{"formula": "amorphous InGaZnO4", "case": "O atom (bonded to 2 In and 1 Ga at 1.82 to 2.20 Å), defect-free, quenched sample 2", "xc": "LAK on r2SCAN geometries", "remark": "such values missed their lab check; a learned potential made the glass", "¹⁷O quadrupole coupling C_Q (eQV_zz/h) [MHz]": 4.29}